Calculated properties

Ru growth on Ru(101̄5) by thermal ALD with alternating pulses of Ru(acac)3 and O₂, doses: 10 Pa for 2 s then 100 Pa for 10 s, with 5 s purges, acac: acetylacetonate
functional: a mean-field microkinetic model on rev-vdW-DF2 (worse than guessing on published processes)
remark: this model missed its lab check; every site acts as a step edge in the model; the precursor already loosens a ligand as it lands; the model has no sink for the precursor's carbon, so any that stays limits growth; saturation is unsure, as dense layers rebuild the surface; self-limited growth, with solid RuO2 favoured
net Ru GPC at 100 °C: 0.54 atoms/nm²